Calculations on an Au atom inserted into amorphous SiO2 (charge 0, mean over cells' lowest sites) with r²SCAN (remark: this method missed its lab check; a learned potential made the glass) yield a distance from Au to its nearest atom of 3.16 Å.